## Mn2FeIr4Ga in I4/mmm, tetragonal
r2SCAN results
density ρ: 15.09 g/cc
energy relative to the most stable decomposition products: 47 meV atom⁻¹
cohesive energy of the solid: 5.68 eV per atom
density of states at the Fermi level: 0.45 per eV per atom

## Li3RhO3 in P1, triclinic
r2SCAN results
density ρ: 4.62 g/cc
energy relative to the most stable decomposition products: 17 meV atom⁻¹
cohesive energy of the solid: 4.32 eV per atom

## LiZnVF7 in P-1, triclinic
r²SCAN+U results
density ρ: 3.82 g/cc
energy relative to the most stable decomposition products: 32 meV atom⁻¹

## CaNiSi3 in Cmmm
r2SCAN results
density ρ: 3.65 g/cc
cohesive energy of the solid: 4.64 eV per atom
density of states at the Fermi level: 0.282 per eV per atom

## Ca3Mn2Ni7 in R3m, rhombohedral
r2SCAN results
density ρ: 5.87 g/cc
cohesive energy of the solid: 3.89 eV per atom
density of states at the Fermi level: 0.646 per eV per atom

## Na5Fe6Ge2As4 in Cmm2, orthorhombic
r2SCAN results
density ρ: 4.43 g/cc
energy relative to the most stable decomposition products: 105 meV atom⁻¹
cohesive energy of the solid: 3.33 eV per atom
density of states at the Fermi level: 0.22 per eV per atom

## VOF2 in I41
r²SCAN+U results
density ρ: 2.68 g/cc
lab value: VOF2 (phase not stated): density = 3.396 g/cm³ (293 K, pycnometry)

## CrCO3 in C2/c, monoclinic
r²SCAN+U results
density ρ: 3.62 g/cc
energy relative to the most stable decomposition products: 148 meV atom⁻¹